Calculated properties

Compound; Space group; Functional; Result
H2FeO2; P-3m1; LDA+U; "shear modulus (Hill average) 39.79 GPa; Young's modulus (Hill average) 101.3 GPa; elastic constant C11 163.6 GPa; elastic constant C12 69.86 GPa; elastic constant C13 34.20 GPa; elastic constant C33 99.45 GPa"
Ti₂ZrHfO₈; P2; TPSS; computed smallest direct gap 2.817 eV